First-principles data

crystal & system & theory & remark & result \\
\hline
a-InGaZnO$_{4}$ cooled at a rate of 3 × 10¹² K/s & O atom (neighbours Zn at 1.98 Å (which has 4 O), In at 2.13 Å (6 O), Ga at 2.18 Å (5 O), In at 2.20 Å (6 O)), defect-free, quenched sample 1 & r2SCAN & not checked against measurements; a learned potential made the glass & initial-state O 1s binding-energy shift (relative to its element's mean in the defect-free film) -0.17 eV \\
amorphous In-Ga-O with In:Ga = 1:1 & O atom (bonded to 2 In and 1 Ga; to 3 In and 1 Ga without the defect; 2.29 Å from the defect) at an O vacancy (charge 0; the missing O was bonded to 1 In and 2 Ga; nearest metals Ga at 1.7 Å, Ga at 1.7 Å, In at 2.5 Å, In at 2.9 Å and Ga at 3.2 Å) & r2SCAN & not checked against measurements; a learned potential made the glass; with the core hole its sign may differ & initial-state O 1s binding-energy shift (relative to its element's mean in the defect-free film) -0.38 eV; initial-state O 1s binding-energy shift (relative to the same atom without the defect) -0.67 eV \\
amorphous mixed oxide of indium, gallium and zinc in the atomic proportions 1:2:1 & O atom (bonded to 2 Ga and 1 Zn; 3.37 Å from the defect) at interstitial H (charge +1; as a hydroxyl; nearest metals Ga at 2.5 Å, Ga at 2.5 Å, In at 2.6 Å, Ga at 2.9 Å and Ga at 3.3 Å) & r2SCAN & not checked against measurements; a learned potential made the glass; without the cell's charged background, about 0.2 eV higher per unit of positive charge; with the core hole its sign may differ & initial-state O 1s binding-energy shift (relative to its element's mean in the defect-free film) -0.18 eV; initial-state O 1s binding-energy shift (relative to the same atom without the defect) 0.00 eV \\
amorphous mixed oxide of indium, gallium and zinc in the atomic proportions 3:1:2 & O atom (bonded to 4 In; 2.38 Å from the defect) at an O vacancy holding one H (charge +1; as H on metal; the missing O was bonded to 3 In and 1 Zn; nearest metals Zn at 1.7 Å, In at 2.2 Å, In at 2.5 Å, In at 2.6 Å and In at 3.4 Å) & r2SCAN & not checked against measurements; a learned potential made the glass; includes a lasting rearrangement of the glass; without the cell's charged background, about 0.2 eV higher per unit of positive charge; with the core hole its sign may differ & initial-state O 1s binding-energy shift (relative to its element's mean in the defect-free film) 0.46 eV; initial-state O 1s binding-energy shift (relative to the same atom without the defect) 0.17 eV \\
amorphous In-Ga-O with In:Ga = 3:1 & O atom (bonded to 2 In and 1 Ga; 3.29 Å from the defect) at an O vacancy (charge 0; the missing O was bonded to 1 In and 2 Ga; nearest metals Ga at 2.0 Å, In at 2.0 Å, Ga at 2.7 Å, Ga at 3.2 Å and In at 3.5 Å) & r2SCAN & not checked against measurements; a learned potential made the glass; with the core hole its sign may differ & initial-state O 1s binding-energy shift (relative to its element's mean in the defect-free film) -0.27 eV; initial-state O 1s binding-energy shift (relative to the same atom without the defect) 0.03 eV \\
amorphous In-Zn oxide (In:Zn = 1:1) & O atom (bonded to 2 In and 2 Zn; 3.52 Å from the defect) at interstitial H (charge -1; as a hydroxyl; nearest metals Zn at 2.5 Å, In at 2.6 Å, In at 2.7 Å, Zn at 2.8 Å and In at 2.8 Å) & r2SCAN & not checked against measurements; a learned potential made the glass; it may ionize in a larger cell; metals trap two of the electrons, and in HSE06 such forms are almost never as stable as charge +1; includes a lasting rearrangement of the glass; without the cell's charged background, about 0.2 eV higher per unit of positive charge; with the core hole its sign may differ & initial-state O 1s binding-energy shift (relative to its element's mean in the defect-free film) -0.14 eV; initial-state O 1s binding-energy shift (relative to the same atom without the defect) -0.57 eV \\
amorphous mixed oxide of indium, gallium and zinc in the atomic proportions 5:1:6 & O atom (bonded to 2 In and 2 Zn; 3.05 Å from the defect) at an O vacancy holding one H (charge +1; as H on metal; the missing O was bonded to 1 In, 1 Ga and 1 Zn; nearest metals Zn at 1.8 Å, Ga at 2.0 Å, In at 2.7 Å, Zn at 3.3 Å and Zn at 3.4 Å) & r2SCAN & not checked against measurements; a learned potential made the glass; without the cell's charged background, about 0.2 eV higher per unit of positive charge; with the core hole its sign may differ & initial-state O 1s binding-energy shift (relative to its element's mean in the defect-free film) 0.22 eV; initial-state O 1s binding-energy shift (relative to the same atom without the defect) 0.04 eV \\
amorphous In-Ga-Zn oxide (In:Ga:Zn = 4:2:3) & O atom (bonded to 2 In and 2 Zn; 2.94 Å from the defect) at interstitial H (charge -1; as a hydroxyl; nearest metals In at 2.3 Å, In at 2.5 Å, Zn at 2.5 Å, In at 2.6 Å and In at 2.8 Å) & r2SCAN & not checked against measurements; a learned potential made the glass; metals trap two of the electrons, and in HSE06 such forms are almost never as stable as charge +1; without the cell's charged background, about 0.2 eV higher per unit of positive charge; with the core hole its sign may differ & initial-state O 1s binding-energy shift (relative to its element's mean in the defect-free film) 0.09 eV; initial-state O 1s binding-energy shift (relative to the same atom without the defect) -0.08 eV \\
amorphous Ga-Zn oxide (Ga:Zn = 1:2) & O atom (bonded to 1 Ga and 3 Zn; 3.69 Å from the defect) at interstitial H (charge +1; as a hydroxyl; nearest metals Zn at 2.5 Å, Zn at 2.5 Å, Zn at 2.7 Å, Zn at 2.9 Å and Zn at 3.2 Å) & r2SCAN & not checked against measurements; a learned potential made the glass; includes a lasting rearrangement of the glass; without the cell's charged background, about 0.2 eV higher per unit of positive charge; with the core hole its sign may differ & initial-state O 1s binding-energy shift (relative to its element's mean in the defect-free film) 0.35 eV; initial-state O 1s binding-energy shift (relative to the same atom without the defect) 0.12 eV \\
amorphous mixed oxide of indium, gallium and zinc in the atomic proportions 5:1:3 & O atom (bonded to 2 In and 2 Zn; 2.82 Å from the defect) at an O vacancy holding one H (charge +1; as H on metal; the missing O was bonded to 3 In and 1 Ga; nearest metals Ga at 1.8 Å, In at 2.2 Å, In at 2.3 Å, In at 2.3 Å and In at 3.4 Å) & r2SCAN & not checked against measurements; a learned potential made the glass; without the cell's charged background, about 0.2 eV higher per unit of positive charge; with the core hole its sign may differ & initial-state O 1s binding-energy shift (relative to its element's mean in the defect-free film) 0.18 eV; initial-state O 1s binding-energy shift (relative to the same atom without the defect) 0.17 eV \\
amorphous mixed oxide of indium, gallium and zinc in the atomic proportions 4:1:1 & O atom (bonded to 4 In; to 3 In without the defect; 2.42 Å from the defect) at interstitial H (charge -1; as H on metal; nearest metals In at 1.8 Å, In at 2.0 Å, In at 2.4 Å, In at 3.2 Å and In at 3.6 Å) & r2SCAN & not checked against measurements; a learned potential made the glass; the structure isn't a minimum in HSE06; usually not the lowest form at this charge; includes a lasting rearrangement of the glass; without the cell's charged background, about 0.2 eV higher per unit of positive charge; with the core hole its sign may differ & initial-state O 1s binding-energy shift (relative to its element's mean in the defect-free film) -0.14 eV; initial-state O 1s binding-energy shift (relative to the same atom without the defect) -0.22 eV \\
amorphous mixed oxide of indium, gallium and zinc in the atomic proportions 1:3:2 & O atom (bonded to 1 In and 2 Ga; 2.56 Å from the defect) at interstitial H (charge -1; as H on metal; nearest metals Zn at 1.6 Å, Ga at 2.2 Å, Zn at 2.7 Å, Ga at 2.9 Å and In at 3.0 Å) & r2SCAN & not checked against measurements; a learned potential made the glass; usually not the lowest form at this charge; without the cell's charged background, about 0.2 eV higher per unit of positive charge; with the core hole its sign may differ & initial-state O 1s binding-energy shift (relative to its element's mean in the defect-free film) -0.12 eV; initial-state O 1s binding-energy shift (relative to the same atom without the defect) -0.13 eV \\